DFT results

1. Mg2TaN3 (Cmc21): PBEsol ΔH_f -1.1 eV per atom
2. TlNbI3BrCl2(10-1) surface (P1): r²SCAN+rVV10 γ_surf 0.2 J/m^2
3. WO3 (P2): r2SCAN G-modulus 51 GPa, elastic modulus 136 GPa
4. K2CuAuS4 (Amm2): HSE06 calculated min. direct gap 1.46 eV
5. Ag2In2Te3Se (C2): HSE06 calculated min. direct gap 0.92 eV
6. NH4Al6(C3H6ON5)F20·H2O (P1): r²SCAN+rVV10 mean atomic volume 9 A^3/atom
7. rhombohedral BaTiO3 (R3m): r2SCAN crystallographic density D_x 5.94 g/cc, E_hull (compound itself excluded from the hull) -41 meV atom⁻¹, atomization energy per atom 6.46 eV per atom; vs experiment: BaTiO3 (phase not stated): density 6.017 g/cm³ (annealed commercial powder, X-ray diffraction)
8. NaFeAlH6 (P312): r²SCAN+rVV10 ΔH_f -0.2 eV per atom
9. zeta-Nb2O5: G₀W₀@r²SCAN (with r²SCAN's spin-orbit coupling added) calculated E_g^dir (G0W0+SOC) 4.33 eV, smallest vertical gap minus band gap by single-shot GW including spin-orbit effects 0.13 eV
10. Bi17As2 (C2/m): r²SCAN+rVV10 mean atomic volume 34 A^3/atom
11. MgGaAlO4 (Imma): r2SCAN crystallographic density D_x 4.51 g/cc, E_hull (compound itself excluded from the hull) 21 meV atom⁻¹, atomization energy per atom 5.61 eV per atom
12. Au4Be2Bi (Cmcm): r2SCAN G-modulus 29 GPa, elastic modulus 77 GPa